We ran LCBOP (force field) on lonsdaleite (C) (space group P6₃/mmc) (+2% biaxial strain parallel to (0001)) and found that its energy difference ΔE with respect to the unstrained lattice is 16.94 meV/atom and its avg. in-plane stress (+ = tension) is 22.97 GPa.